Computed values

| compound | functional | remark | thermochemical threshold energy at 0 K [eV] |
|---|---|---|---|
| the gas-phase dissociative ionization e⁻ + GaBr2 → GaBr⁺ + Br + 2 e⁻ | PBE0-D3(BJ)//ωB97X-D3(BJ) | not checked against measurements | 11.18 |
| the gas-phase dissociative electron attachment e⁻ + Mg(OH)(OEt) → Mg(OEt) + OH⁻ | r2SCAN-D4//ωB97X-D3(BJ) | not checked against measurements | 2.82 |